Formula  Case  Method  Remark  EC − EF at the interface that the polarisation points away from [eV]  Φn (P pointing toward the interface) [eV]  Hole Schottky barrier height with polarization pointing away from the interface [eV]  Hole barrier Φh at the interface with positive bound polarization charge [eV]
a shorted capacitor of wurtzite Al0.67Sc0.33N (0001) between Mo(110) electrodes  8 cation planes thick, ordered alloy with zigzag chains of the rarer cation, bcc Mo strained to fit the film, abrupt single-domain model, with Ru in place of the metal of the electrode's first plane at its top interface, polarized toward the top interface  PBEsol on r²SCAN+rVV10 geometries  the same calculation in HSE06 missed its lab check; an electrode reconstructed  0.82  1.08  2.03  1.78